According to r2SCAN, tetragonal Ir3Co4(0 0 1) surface (I4/mmm) (12.2-Å-thick slab) has a net spin moment of 1.6 μB/atom. At the BEEF-vdW level, rhombohedral Rh4Co(10-11) surface (R-3m) (6.9-Å-thick slab) shows a net spin moment of 0.5 μB/atom. At the PBEsol level, cubic Sc2IrCo (Fm-3m) shows a net spin moment of 0.1 μB/atom. According to PBEsol, cubic Mn3CoSi(0 0 1) surface (P213) (9.0-Å-thick slab) (remark: doubtful: the cells may be in different spin or electronic states, so their differences needn't come from the stated change) has a net spin moment of 0.5 μB/atom. According to PBEsol, tetragonal FeNi2(1 1 0) surface (I4/mmm) (3.5-Å-thick slab) has a net spin moment of 1.4 μB/atom. At the r2SCAN+rVV10 level, the (111) surface of VPd3 (Pm-3m) (6.6 Å film) shows a net spin moment of 0.5 μB/atom. According to optPBE-vdW, orthorhombic Mn8GaGe3 (Amm2) has a net spin moment of 1.8 μB/atom. According to rVV10, orthorhombic MoInO4(0 1 0) surface (Cmmm) (13.6-Å-thick slab) has a net spin moment of 0.1 μB/atom.